Computed values

Mn3F8 (P2) | r2SCAN+U | magnetic moment 1.18 μ_B/atom
CoMo2P2 (Pnma) | DFT-r2SCAN | magnetic moment 0.00 μ_B/atom